DFT results

Task: estimate the r2SCAN, from the Fermi surface result for Y3Ni5Al19 in Cmcm.
Answer: average plasma frequency 2.75 eV

Task: estimate the r2SCAN result for ScIrAl in Pnma.
Answer: net magnetization 0.00 μ_B/atom

Task: estimate the r2SCAN result for Ga24WB7N32 in P1.
Answer: maximum atomic magnetic moment μ_max 1.07 μ_B and magnetization 0.05 T

Q: What does G0W0 from r2SCAN (with r2SCAN's spin-orbit coupling added) give for K3Au3Sb2 in R-3m?
A: The computed smallest direct gap from G0W0 with spin-orbit coupling is 1.57 eV and the computed difference between the direct and fundamental band gaps (G0W0+SOC) is 0.00 eV.

Q: What does r2SCAN give for Al4Si in I4/m?
A: The cell volume per atom is 15.4 Å³ per atom.

Q: What does r2SCAN give for Co3Ir5 in C2/c?
A: The K_0 is 293 GPa.

Q: What does an optimally tuned hybrid (PBE-based) give for Ag2MgSiS4 in Pc?
A: The optimally tuned short-range exact-exchange fraction is 32.3 % and the ⟨r²⟩ − ⟨r⟩² of the Wannier function used for tuning is 2.05 Å².

Q: What does r2SCAN give for Zr5Co2 in C2/c?
A: The K_0 is 115 GPa.